Computed values

CCSD(T)//ωB97X-D3(BJ) gives ion-pair production in the gas phase (e + CHClBr2 → CClBr2⁺ + H⁻ + e) (remark: not checked against measurements) a thermodynamic threshold (T = 0 K) of 11.15 eV.
CCSD(T)//ωB97X-D3(BJ) gives the electron-impact fragmentation of V(OH)4 gas into the positive ion V(OH)3⁺ and the negative ion OH⁻ (remark: not checked against measurements; some of this molecule's thresholds have a large triples correction) a thermodynamic threshold (T = 0 K) of 9.74 eV.